## (101̄1) trigonal Cu₂GaAlO₄ surface [#164], outermost layer half a plane of Ga, subsurface O, from the bulk band edges
HSE06 results
ionization energy: 4.8 eV

## monoclinic indium gallium zinc oxide (InGaZnO₄) [#10], Ga–N complex (Ga_{Zn}–N_{O}), an ordered alloy
HSE06 results
remark: Ga_Zn–N_O(+4) may not be converged; the host may rearrange around N_O(+3); N_O(+3) may not be converged
binding energy (Ga_{Zn}⁺¹ + N_{O}⁺³ → (Ga_{Zn}–N_{O})⁺⁴, > 0 is attractive): -1.26 eV

## tetragonal Ag₂MgSnS₄ [#82], antisite Sn on the Mg sublattice
r²SCAN with HSE06 band edges results
remark: further charges may be stable
double donor level (+1/+2) above E_v: 0.93 eV
double donor level (+1/+2) below E_c: 1.00 eV
donor level (0/+1) above E_v: 1.15 eV
donor level (0/+1) below E_c: 0.78 eV

## 1T-ZrS2 [P-3m1], Zr vacancy
r²SCAN+rVV10 with HSE06 band edges results
transition level (-2/0) above E_v: 0.97 eV
transition level (-2/0) below E_c: 0.70 eV
transition level (-4/-2) above E_v: 1.18 eV
transition level (-4/-2) below E_c: 0.50 eV

## (010) monoclinic CaCoN₃ surface [#12], outermost layer CaCoN₃, subsurface CaCoN₃
r²SCAN results
local magnetic moment of the topmost Co atoms: 1.02 μ_B

## Bi4Te5Se [C2/m], (201) surface, ending in half a plane of Se over Te
r²SCAN+rVV10 results
surface energy γ: 0.2 J/m^2

## Zr2Pt2GaSb [I-42d], Ge on Sb's site, in the growth that favours it most
r²SCAN with HSE06 band edges results
ΔH_f (E_F = E_VBM + E_g/2): 0.01 eV

## orthorhombic Sr₂ScGaS₅ [#36], H in an interstitial position, in the growth that favours it most
r²SCAN with HSE06 band edges results
E_f(q = +1, E_F = E_VBM): -0.26 eV
E_f(q = -1, E_F = E_VBM): 4.27 eV

## cubic calcium difluoride (CaF₂) [#225], O–Y complex (O_{F}–Y_{Ca})
r²SCAN results
remark: the host may rearrange around O_F–Y_Ca(+2); the host may rearrange around O_F(+1)
binding energy (O_{F}⁺¹ + Y_{Ca}⁺¹ → (O_{F}–Y_{Ca})⁺², > 0 is attractive): -0.45 eV

## trigonal InSiSe₃ [#162], substitutional Cl on the Se site
DD-RSH-CAM results
remark: further charges may be stable
donor level (0/+1) above E_v: 1.89 eV
donor level (0/+1) below E_c: 0.01 eV

## cubic Mg₃ZnO₄ [#221], substitutional Ho on the Zn site, in the growth that favours it most
r²SCAN with HSE06 band edges results
E_f(q = +1, E_F = E_VBM): -0.88 eV
E_f(q = 0, E_F = E_VBM): 3.30 eV

## rhombohedral platinum(IV) selenide (PtSe₂) [#166]
r²SCAN+rVV10 results
energy above hull (E_hull): 5 meV per atom
E_coh: 4.28 eV per atom
ρ: 8.89 g cm⁻³
spin-orbit-corrected formation energy per atom: -0.430 eV per atom
observed: PtSe2 (P-3m1): density = 9.53 g/cm³

## monoclinic CuInSeS [#9], missing In atom, in the growth that favours it most
r²SCAN with HSE06 band edges results
remark: further charges may be stable
ΔH_f (E_F = E_VBM + E_g/2): 2.25 eV

## orthorhombic Ba₃Cu [#63]
r²SCAN+rVV10 results
E_exf per unit area: 44.2 meV/Å^2
E_exf: 281 meV per atom
Fermi-level DOS of the isolated layer: 1.19 per eV per atom
work function of the layer: 2.56 eV
layer thickness z_max − z_min from atomic coordinates: 4.27 Å

## (111) B2 YMg surface [#221], outermost layer Y, subsurface Mg
r²SCAN results
electron work function: 2.7 eV

## monoclinic Sr₃Al₂As₄ [#15], excess electron self-trapped as a small polaron
r²SCAN+rVV10 results
remark: no self-trapped carrier was found
E_trap: 0.00 eV